* MoO2 (space group Pnma): r2SCAN formation energy from the elements -2.08 eV atom⁻¹ [observed: MoO2 (P21/c): formation enthalpy -139.5 kcal/mol (298 K)]